ωB97X-D3(BJ) predicts that the protolytic cleavage of a ligand from Al(CH3)2Cl by CH3C(O)OH yielding Al(CH3C(O)O)(CH3)Cl and CH4 in the gas phase has an Al–O internuclear separation for the new bond in the first-listed product of 1.90 angstrom, a Mayer bond order of the new Al-O bond in the first product of 1.29, a first product's Hirshfeld charge on aluminum of 0.53 e, a H-C distance (new bond, second product) of 1.10 angstrom and a MBO of the newly formed H–C bond in product 2 of 1.00.